Computed values

Ruddlesden–Popper Ba₃Zr₂O₇, (100) face, outermost layer Ba₃Zr₂O₇, subsurface Ba₃Zr₂O₇, from the bulk band edges by HSE06 → E_vac − E_CBM 0.49 eV
tetragonal Hg₂GeSiP₄ in I4̄, no. 82, (001) face, outermost layer half a plane of P, subsurface HgGe, from the bulk band edges by HSE06 → E_vac − E_CBM 4.11 eV
triclinic Cs₄MnAs₂S₈ in P1̄, no. 2, (001) face, outermost layer Cs, subsurface 2 S, from the bulk band edges by r2SCAN+rVV10 → E_vac − E_CBM 1.57 eV
monoclinic LuYO₃ in C2, no. 5, (110) face, outermost layer YO₃, subsurface Lu₃O₃, from the bulk band edges by r²SCAN → E_vac − E_CBM 0.77 eV
monoclinic Sr₅CaO₆ in C2/m, no. 12, (101̄) face, outermost layer Sr₅CaO₆, subsurface Sr₅CaO₆, from the bulk band edges by r²SCAN → E_vac − E_CBM 0.19 eV
Cu2FeSnS4 in I-42m, (001) surface, ending in half a plane of Cu over 2 S, from the bulk band edges by HSE06 → E_vac − E_CBM 4.01 eV
hexagonal Eu(ClO₄)₃ in P6₃/m, no. 176, (101̄0) face, outermost layer half a plane of O, subsurface half a plane of O and Cl, from the bulk band edges by r²SCAN → E_vac − E_CBM 8.74 eV
trigonal BaSrZn₂O₂Se₂ in P3m1, no. 156, (112̄0) face, outermost layer BaSrZn₂O₂Se₂, subsurface BaSrZn₂O₂Se₂, from the bulk band edges by r²SCAN → E_vac − E_CBM 1.94 eV